Interstitial Ti at the Lomer edge dislocation in Si (Fd-3m) (Burgers vector 1/2⟨110⟩, line along ⟨110⟩, glide plane (001), core structure: 5/7 ring, one defect per 15.4 Å of line) was studied in dielectric-dependent r²SCAN hybrid on r²SCAN geometries (remark: the same calculation in r2SCAN missed its lab check; the clean core has a lower form, which was corrected for; the crystal between the cell's cores is strongly sheared), where its defect–dislocation binding energy for q = +1, positive for attraction equals 0.25 eV.
an adlayer of atomic H on Cu(111) (0.9 nm² cell) was studied in optB88-vdW//rev-vdW-DF2, where its mean formation energy per adsorbate at 1.1 per nm², against H₂(g) equals -0.16 eV, its mean formation energy per adsorbate at 4.4 per nm², against H₂(g) equals -0.16 eV, its mean formation energy per adsorbate at 6.7 per nm², against H₂(g) equals -0.16 eV, its mean formation energy per adsorbate at 8.9 per nm², against H₂(g) equals -0.15 eV, its mean formation energy per adsorbate at 11.1 per nm², against H₂(g) equals -0.15 eV and its mean formation energy per adsorbate at 13.3 per nm², against H₂(g) equals -0.16 eV.
an isolated neutral Be–Si atom pair (lowest electronic state found, classical scattering, repulsive part of the potential, vs. center-of-mass energy) was studied in scalar-relativistic PBE0 (remark: not checked against measurements), where its cross section for momentum transfer at an energy of 100 eV equals 1.58 Å², its cross section for momentum transfer at an energy of 300 eV equals 0.756 Å², its cross section for momentum transfer at an energy of 1000 eV equals 0.285 Å² and its cross section for momentum transfer at an energy of 3000 eV equals 0.0900 Å².
An H atom (neighbours Zn at 1.75 Å (which has 3 O), In at 1.90 Å (4 O); nearest O at 2.97 and 2.99 Å) at an O vacancy holding one H (charge +1; as H on metal; the missing O was bonded to 2 In and 2 Zn; nearest metals Zn at 1.9 Å, In at 2.1 Å, In at 2.5 Å, Zn at 3.0 Å and Ga at 3.4 Å) in amorphous In-Ga-Zn oxide (In:Ga:Zn = 1:1:2) was studied in r2SCAN meta-GGA (remark: such values missed their lab check, which had only other elements; a learned potential made the glass), where its C_Q(²H) equals 0.046 MHz and its quadrupolar asymmetry parameter ηQ equals 0.55.
Within harmonic transition-state theory on r²SCAN+rVV10//rev-vdW-DF2, IrF₃(ads) → IrF₂(ads) + F(ads) on the Ir(111) surface (remark: the same calculation in rev-vdW-DF2 missed its lab check on barriers) is found to have a decadic logarithm of the forward rate coefficient in s⁻¹ at 200 °C of 5.9, a decadic logarithm of the forward rate coefficient in s⁻¹ at 300 °C of 7.2, a decadic logarithm of the forward rate coefficient in s⁻¹ at 400 °C of 8.2 and a log10 of the backward rate constant in site⁻¹ s⁻¹ at 300 °C and unit coverages of 9.8.
Within binary-encounter-Bethe (BEB) theory on Hartree-Fock orbitals with an ωB97M-V threshold, gaseous SeH(NH2) (name: amidohydridoselenium) (remark: not checked against measurements) is found to have a maximum of the total ionization cross section σ_ion(E) for electron collisions of 7.10 Å² and an electron energy at which the ionization cross section peaks of 66 eV.
Within LAK on r²SCAN geometries, an In atom (bonded to 6 O; 3.74 Å from the defect) at interstitial H (charge -1; as H on metal; nearest metals Zn at 1.8 Å, In at 1.8 Å, In at 2.6 Å, In at 3.2 Å and Ga at 3.3 Å) in InGaZnO₄ in the amorphous state (remark: such values missed their lab check, which had only other elements; a learned potential made the glass; usually not the lowest form at this charge; includes a lasting rearrangement of the glass) is found to have a ¹¹⁵In nuclear quadrupole coupling constant (C_Q) of -215 MHz.
CH₃NC(CH₃)N_ad → CH₃CNCH₃_ad + N_ad on the (010) facet of ScSi terminated by both Sc and Si (axis lengths c < a < b) was studied in RPBE//rev-vdW-DF2 (remark: not checked against measurements; the program warned about an electronic state), where its reaction energy with each species adsorbed separately equals 0.85 eV.
a 5-layer stack of BN in Ab Bc Ca Ab Ba stacking (stacking written from the bottom layer up, anion sites capitalized) was studied in optB86b-vdW (remark: not checked against measurements), where its energy of the valence band top measured from the vacuum level above equals -5.572 eV and its conduction band minimum relative to the top vacuum level equals -1.704 eV.
initially bare cubic TaN(100), after replacing 7.8 N per nm² by O (0.77 nm² slab cell) was studied in r²SCAN+rVV10 (remark: a rebuilt layer, which a real surface needn't reach; the starting surface has a lower form), where its mean Bader charge of added O bonded to 2 Ta equals -1.16 e and its average O–Ta bond length of added O bonded to 2 Ta equals 1.928 Å.
Within r2SCAN meta-GGA, Mo (Im3̄m) ((112)[1̄1̄1] shear at a constant hydrostatic pressure of 4 GPa, other stress components relaxed, stress and strain relative to the hydrostatic state) is found to have a min. Mo-Mo distance at max. stress (neighbors defined at zero strain) of 2.61 Å and a longest Mo–Mo bond length at peak stress (bonds as defined in the unstrained crystal) of 3.40 Å.
Within PBE0-D3(BJ)//ωB97X-D3(BJ), the gas-phase ligand exchange ZrCl4 + AlI3 → ZrCl3I + AlClI2 (remark: not checked against measurements) is found to have an enthalpy of reaction at 298 K of 5.1 kJ/mol.
Within PBEsol + defect scattering theory, Ta incorporated on the Ru sublattice in RuAl (Pm3̄m) (remark: not checked against measurements; may not be converged with the cell's size) is found to have a dilute-limit defect resistivity per at.% of 7.73 μΩ cm per at.%.
An O atom (neighbours Ga at 1.84 Å (which has 4 O), Ga at 1.90 Å (5 O), Zn at 1.96 Å (5 O)) in amorphous In-Ga-Zn oxide (In:Ga:Zn = 2:1:2) (defect-free, quenched sample 3, 1 eV broadening, energy scale calibrated to ZnO's measured peak) was studied in LAK with a full core hole on r²SCAN geometries (remark: not checked against measurements; a learned potential made the glass), where its O K-edge XAS peak cross-section (1st of 4 peaks) equals 1.35 Mb, its O K-edge absorption cross section at the 2nd of 4 peaks equals 0.91 Mb, its absolute height of the 3rd of 4 oxygen K-edge absorption peaks equals 0.52 Mb and its σ_peak (O K-edge, peak 4 of 4) equals 0.45 Mb.
Ca on a lattice site in diamond-cubic Ge (net charge -2, off-centre Ca in the optimised geometry, akin to an interstitial with an adjacent vacancy) was studied in DFT (PBEsol) (remark: its small supercell probably lowers the symmetry; from a small supercell, whose images affect the defect strongly), where its Ca–Ge distance for the 3 nearest Ge atoms among the neighbors of Ca and of its initial site equals 2.84 Å, its distance r(Ca–Ge) to the 4th nearest Ge (counting atoms neighbouring Ca or its site before relaxation) equals 2.91 Å and its interatomic distance between Ca and the 5th through 7th closest of the germanium atoms adjacent to it or to its unrelaxed position equals 3.20 Å.
monoclinic (P21/c) ZrO2 with La on 6.25% of the cation sites and compensating vacancies on 1.56% of the O sites (clamped to the polar phase's (111) plane at +1% biaxial strain, in its own lowest orientation, one quasi-random Zr30La2O63 cell) was studied in HSE06 on r²SCAN+rVV10 geometries (remark: not checked against measurements), where its theoretical Eg (counting any defect levels) equals 4.98 eV.